With GGA-PBE, we obtain for an ultrathin sheet of Ga6SeS5 (remark: doubtful) an EA of 3.71 eV. Calculations on the (11-20) facet of SnPbSSe (space group R3m) (8.5 Å film) with r²SCAN yield an IP of 4.69 eV. Calculations on the (110) facet of CsCl-type iron monoaluminide (4.1 Å film) with GGA-PBEsol yield a magnetization M of 1.11 μB/atom. With HSE06@PBE, we obtain for Ga2Li2S3O (space group Pc) a calculated bandgap of 4.09 eV. With PBE0@PBE, we obtain for an ultrathin sheet of BiSb3Se3Te3 (space group Cm) (2 layers) a calculated bandgap of 1.18 eV. Calculations on the (010) facet of AlGa3P3As (space group Cm) (5.9 Å film) with HSE06@PBE yield a calculated bandgap of 1.11 eV. With HSE06@PBE, we obtain for an ultrathin sheet of PtSnS2Se2 (space group C2/m) (1 layer) an EA of 4.48 eV. With GGA-PBEsol, we obtain for Sb at the Si position (Sb_{Si}) (site 3 of 4) in ordered Ge0.2Si0.8 (space group R-3m) (1 in 32) an a-axis length of 3.893 angstrom, a lattice parameter c of 47.44 angstrom, a doped-site bond distance d_avg, averaged over the 4 nearest neighbours of 2.568 angstrom and a relative change in volume per atom of 1.169 %. Calculations on a sheet of In6Se3Te2S (space group Cm) (1 layer) with revPBE+D3(BJ) (remark: doubtful: it includes the strain energy of another functional's geometry) yield a cleaving energy of 0.47 J/m^2. Calculations on a neutral Nb monovacancy (V_{Nb}) (6-fold site) in ordered NbS1.5Te0.5 (space group P3m1) (24-atom cell) with PBE+D3(BJ) yield a mean outward displacement of first-shell atoms from the defect site of 0.082 angstrom and a largest host-atom relaxation distance of 0.145 angstrom. In experiments on bulk PbSe (rocksalt, Fm-3m), the smallest direct gap is 0.29 eV (300 K, direct). Calculations on the (001) facet of rocksalt lead(II) selenide (space group Fm-3m) (18.3 Å film) with HSE03 yield a calculated min. direct gap of 1.022 eV. With HSE06@PBE, we obtain for an ultrathin sheet of Sb2S3 (antimony sulfide) (space group R-3m) (2 layers) an EA of 4.94 eV. Calculations on Au at the Pt position (Au_{Pt}) in PtCs2C2 (space group P-3m1) (1 in 6) with r²SCAN yield a maximum local spin moment of 0.036 μB. Calculations on GdInN2 (space group R-3m) with GGA-PBE yield a maximum local spin moment of 6.754 μB. Calculations on ordered SnS0.75Se1.25 (space group Pm) with PET-OMAD-S+D3(BJ) (machine-learned potential) yield a cell volume per atom of 22.6 Å³ per atom. With PET-OMat-S (machine-learned potential), we obtain for AlCo2Ir (space group Immm) a shear modulus (VRH average) of 83.15 GPa, a Young's modulus (Voigt–Reuss–Hill average) of 217.7 GPa, a Poisson's ratio (Voigt–Reuss–Hill average) of 0.309, a vL (polycrystal) of 5.201 km/s, a transverse acoustic velocity vT in polycrystalline form of 2.733 km/s and a θD from the mean sound velocity of 391.4 K. Calculations on K2Sb2HfS6 (space group P-3) with B3LYP+D3(BJ) yield a calculated min. direct gap of 2.966 eV. With GGA-PBEsol, we obtain for Sn3Ge3Se2STe3 (space group Cm) a shear modulus (VRH average) of 28.68 GPa, a Young's modulus (Voigt–Reuss–Hill average) of 70.39 GPa, a highest zone-center phonon frequency of the computed cell of 186.4 cm⁻¹, a formation energy referenced to the R3m phases of SnGeSeTe and SnGeSTe of 1.544 meV/atom, a Poisson's ratio (Voigt–Reuss–Hill average) of 0.227 and a vL (polycrystal) of 3.648 km/s. Calculations on the (100) facet of ZrSiTe (zirconium silicon telluride) (space group P4/nmm) (9.3 Å film) with GGA-PBEsol yield an average nearest-neighbor distance of 2.730 angstrom, a film thickness (nucleus to nucleus) of 7.818 angstrom and a closest atom–atom distance of 2.498 angstrom. With DFT-LDA, we obtain for the (010) facet of SnZnAsP (space group Cc) (4.1 Å film) an IP of 5.41 eV. Calculations on the (110) facet of 3C-silicon carbide (space group F-43m) (6.2 Å film, hydrogen-capped) with optB88-vdW yield an IP of 5.42 eV. With r²SCAN, we obtain for a (110)-oriented film of AgSc (about 7 Å thick, with Lu for the outermost Sc) a calculated bandgap of 0.00 eV. Calculations on an ultrathin sheet of ZnMnPCl (space group R3m) (1 layer) with DFT-LDA (remark: not the ground state; doubtful) yield an electron work function of 5.08 eV. Calculations on an ultrathin sheet of ordered MoS1.5Te0.5 (space group Cm) (2 layers) with DFT-LDA (remark: doubtful) yield an EA of 5.65 eV. Calculations on the (110) surface of HfNiSi (space group F-43m) (10.1 Å film) with GGA-PBE yield an electron work function of 4.04 eV. With PBE+D3, we obtain for the (010) facet of Ga2InPSb2 (space group Imm2) (8.6 Å film) an IP of 4.30 eV. Calculations on the (100) facet of VWO4 (space group Cmmm) (13.3 Å film) with GGA-PBE yield a specific surface energy of 0.78 J/m^2. Calculations on the (100) facet of WTaO4 (space group Cmmm) (7.0 Å film) with GGA-PBEsol yield a density of electronic states g(E) within roughly 0.2 eV on either side of the Fermi level of 0.676 states/eV per atom. With r2SCAN+D3(BJ), we obtain for Sn substituting for Sb in Al4SbAs3 (space group P-43m) (1 in 4) (remark: doubtful: it includes the strain energy of another functional's geometry) an energy of substitution of 1.81 eV. With r²SCAN, we obtain for C at the N position (C_{N}) (site 4 of 4) in GeSi2N4 (space group Cc) (1 in 16) (remark: doubtful: it includes the strain energy of another functional's geometry) an energy of substitution of 2.92 eV. Experiment gives Al2O3 (phase not stated) a mean surface energy of 0.905 J/m² (face). With GGA-PBEsol, we obtain for the (100) facet of theta-aluminum oxide (space group C2/m) (11.5 Å film) a specific surface energy of 0.75 J/m^2. In the lab, SrTiO3 (Pm-3m) shows a bulk modulus of 176 GPa (tausonite, powder, isothermal, static compression). Calculations on tausonite (STO) with DFT-LDA yield a compression modulus of 203 GPa.